Calculated properties

At the DFT (r2SCAN) level, AlPt₂Hf₂Sb (No. 122) shows a reciprocal of the direction-averaged inverse hole effective mass of 0.527 mₑ.